DFT results

[hybrid DFT (HSE06)] wurtzite AlN in P63mc, Be on Al's site next to a vacancy of Al, net spin 0 μB at charge 0 and 1 μB at charge -1 (remark: the spin is unsure; may be a broken-symmetry spin state; such energies were too low in their lab check): vertical emission energy if radiative (electron capture at charge 0) = 3.52 eV, vertical photoionization energy (electron release from charge -1) = 4.76 eV, vertical emission energy if radiative (hole capture at charge -1) = 0.84 eV, vertical photoionization energy (hole release from charge 0) = 2.07 eV
[HISS] monoclinic HfO2, Sr_Hf defect, net spin 2 μB at charge +2 and 1 μB at charge +1, in a metastable form at charge +1 (remark: such values missed their lab check): vertical emission energy if radiative (electron capture at charge +2) = 4.14 eV
[DD-r2SCAN] β-Si3N4 in P63/m, B on Si's site next to interstitial H, net spin 1 μB at charge -1 and 0 μB at charge -2, in a metastable form at charge -2 (remark: one charge is never the lowest (negative U); it has rearranged away from the named sites; the pair isn't bound at some charges; such values missed their lab check): vertical emission energy if radiative (electron capture at charge -1) = 1.32 eV, vertical photoionization energy (electron release from charge -2) = 5.33 eV, vertical emission energy if radiative (hole capture at charge -2) = 1.62 eV, vertical photoionization energy (hole release from charge -1) = 5.63 eV
[hybrid DFT (HSE06)] zincite (ZnO), Ag_Zn defect, net spin 1 μB at charge 0 and 0 μB at charge -1 (remark: such energies were too low in their lab check): vertical emission energy if radiative (electron capture at charge 0) = 0.62 eV, vertical photoionization energy (electron release from charge -1) = 2.09 eV, vertical emission energy if radiative (hole capture at charge -1) = 0.45 eV, vertical photoionization energy (hole release from charge 0) = 1.93 eV
[HISS] beta-Ga2O3 in C2/m, vacancy of O next to a vacancy of O, on the O site with 3 Ga neighbours at a mean 1.91 Å and the O site with 3 Ga neighbours at a mean 1.87 Å, net spin 1 μB at charge +1 and 0 μB at charge 0, in a metastable form at charge 0 (remark: one charge is never the lowest (negative U); the host also self-traps holes; such values missed their lab check): vertical emission energy if radiative (hole capture at charge 0) = 2.27 eV, vertical photoionization energy (hole release from charge +1) = 5.31 eV
[HISS] alpha-quartz SiO2, nearest-neighbor As_Si–V_O pair, net spin 1 μB at charge +2 and 0 μB at charge +1, in a metastable form at charge +1 (remark: it has rearranged away from the named sites; an unsure charge correction; such values missed their lab check): vertical emission energy if radiative (electron capture at charge +2) = 5.83 eV, vertical photoionization energy (electron release from charge +1) = 8.61 eV, vertical emission energy if radiative (hole capture at charge +1) = 0.36 eV, vertical photoionization energy (hole release from charge +2) = 3.14 eV
[HISS] zinc blende GaAs in No. 216, V_Ga defect, net spin 3 μB at charge 0 and 2 μB at charge -1 (remark: the spin is unsure; such values missed their lab check): vertical emission energy if radiative (electron capture at charge 0) = 0.96 eV, vertical photoionization energy (electron release from charge -1) = 1.57 eV, vertical emission energy if radiative (hole capture at charge -1) = 0.15 eV, vertical photoionization energy (hole release from charge 0) = 0.76 eV
[DD-r2SCAN] ordered Hf0.5Zr0.5O2 in No. 7, V_Zr defect, net spin 1 μB at charge -3 and 0 μB at charge -4, in a metastable form at charge -4 (remark: one charge is never the lowest (negative U); the host also self-traps holes; such values missed their lab check): vertical emission energy if radiative (hole capture at charge -4) = 0.71 eV, vertical photoionization energy (hole release from charge -3) = 3.99 eV
[hybrid DFT (HSE06)] wurtzite GaN in P63mc, Sc on Ga's site next to a vacancy of N, net spin 0 μB at charge +3 and 1 μB at charge +2, in a metastable form at charge +3 (remark: the pair isn't bound at some charges; such energies were too low in their lab check): vertical emission energy if radiative (electron capture at charge +3) = 2.28 eV, vertical photoionization energy (hole release from charge +3) = 0.93 eV
[DD-r2SCAN] C in Fd-3m, Os on C's site, net spin 0 μB at charge 0 and 1 μB at charge -1 (remark: such values missed their lab check): vertical emission energy if radiative (electron capture at charge 0) = 0.09 eV, vertical photoionization energy (electron release from charge -1) = 0.68 eV, vertical emission energy if radiative (hole capture at charge -1) = 4.91 eV, vertical photoionization energy (hole release from charge 0) = 5.49 eV
[HISS] Si-I, nearest-neighbor Sb_Si–V_Si pair, net spin 0 μB at charge +1 and 1 μB at charge 0 (remark: the spin is unsure; such values missed their lab check): vertical emission energy if radiative (electron capture at charge +1) = 0.94 eV, vertical photoionization energy (electron release from charge 0) = 1.26 eV, vertical emission energy if radiative (hole capture at charge 0) = 0.16 eV, vertical photoionization energy (hole release from charge +1) = 0.47 eV
[HISS] 4H-SiC in No. 186, Au_Si defect, on the hexagonal site of Si, net spin 2 μB at charge -1 and 1 μB at charge -2 (remark: such values missed their lab check): vertical emission energy if radiative (electron capture at charge -1) = 0.95 eV, vertical photoionization energy (electron release from charge -2) = 1.54 eV, vertical emission energy if radiative (hole capture at charge -2) = 2.14 eV, vertical photoionization energy (hole release from charge -1) = 2.73 eV
[HISS] monoclinic ZrO2 in No. 14, W_Zr defect, net spin 2 μB at charge 0 and 3 μB at charge -1 (remark: the host also self-traps holes; such values missed their lab check): vertical emission energy if radiative (hole capture at charge -1) = 3.98 eV
[HISS] α-Al2O3 in R-3c, Ru on Al's site, net spin 2 μB at charge +1 and 1 μB at charge 0 (remark: such values missed their lab check): vertical emission energy if radiative (electron capture at charge +1) = 5.22 eV, vertical photoionization energy (electron release from charge 0) = 7.39 eV, vertical emission energy if radiative (hole capture at charge 0) = 2.05 eV, vertical photoionization energy (hole release from charge +1) = 4.23 eV
[DFT (r2SCAN)] InGaZnO4 in P2/m, Hg on Ga's site, with its cations ordered, net spin 0 μB at charge +1 and 1 μB at charge 0 (remark: a lower electronic state was found; one charge would lose its carrier to a band; such energies were too low in their lab check): vertical emission energy if radiative (electron capture at charge +1) = 1.46 eV, vertical photoionization energy (hole release from charge +1) = 0.33 eV
[DD-r2SCAN] rock salt MgO, S_O defect, net spin 0 μB at charge +2 and 1 μB at charge +1 (remark: a lower electronic state was found; such values missed their lab check): vertical emission energy if radiative (electron capture at charge +2) = 3.41 eV, vertical photoionization energy (hole release from charge +2) = 5.22 eV
[DD-r2SCAN] zinc blende Si0.5Ge0.5 in No. 216, Cd_Si defect, an ordered alloy, net spin 2 μB at charge 0 and 1 μB at charge -1 (remark: the spin is unsure; such values missed their lab check): vertical emission energy if radiative (electron capture at charge 0) = 0.73 eV, vertical photoionization energy (electron release from charge -1) = 0.87 eV, vertical emission energy if radiative (hole capture at charge -1) = 0.22 eV, vertical photoionization energy (hole release from charge 0) = 0.37 eV
[DFT (r2SCAN)] cubic Y2O3 in Ia-3, vacancy of O, net spin 0 μB at charge 0 and 1 μB at charge -1 (remark: the host also self-traps holes; such energies were too low in their lab check): vertical emission energy if radiative (hole capture at charge -1) = 3.81 eV